DFT results

surface reaction POF<sub>3</sub>_ads → PF<sub>3</sub>_ads + O_ads on single-crystal Mo(110)
functional: harmonic transition-state theory on RPBE//rev-vdW-DF2
log10 of the rate constant of the forward reaction in s⁻¹ at 200 °C: 12.5
log10 of the rate constant of the forward reaction in s⁻¹ at 300 °C: 12.5
log10 of the rate constant of the forward reaction in s⁻¹ at 400 °C: 12.5
300 °C reverse rate constant per site at unit coverages, log10(k/s⁻¹): -0.2
base-10 logarithm of the reactive sticking coefficient at 300 °C: 0.0

reaction Pt(cyclo[C(CH2)CHCHCHCH])* → Pt* + cyclo[C(CH2)CHCHCHCH]* on Si-terminated PtSi(011) (axes b < a < c)
functional: harmonic transition-state theory on r2SCAN+rVV10//rev-vdW-DF2
remark: the same calculation in rev-vdW-DF2 missed its lab check on barriers; the saddle has no imaginary mode on a rigid slab
log10 of the rate constant of the forward reaction in s⁻¹ at 200 °C: 6.0
log10 of the rate constant of the forward reaction in s⁻¹ at 300 °C: 7.1
log10 of the rate constant of the forward reaction in s⁻¹ at 400 °C: 7.9
300 °C reverse rate constant per site at unit coverages, log10(k/s⁻¹): 12.1